Computed values

Q: What does r2SCAN meta-GGA give for tetragonal WAlGe (No. 107)?
A: The ⟨V_Bader⟩(W) is 21.4 Å^3, the ⟨V_Bader⟩(Al) is 6.8 Å^3 and the ⟨V_Bader⟩(Ge) is 16.8 Å^3.